- Ta2AlC (space group P63/mmc, hexagonal), Zn diffusion via vacancies, substituting for Al, as a complex with a vacant Al site: r2SCAN (remark: not checked against measurements) solute–vacancy binding enthalpy at 0 K (positive when the pair is bound) -0.07 eV